Simulation summary

* KNi2In9 [P6/mmm], +2% biaxial strain in the (11-20) plane, other dimensions held: DFT-PBE density of states N(E) averaged over approximately E_F ± 0.4 eV 0.351 states/eV per atom
* Hf4Sn2SiGeO16 [P-4m2], -3% axial strain in the [100] direction: DFT-r2SCAN (remark: doubtful: the cells may differ in a second way, such as a distortion that only some of them made, so their differences needn't come from the stated change) cell volume per atom 12.0 Å3/atom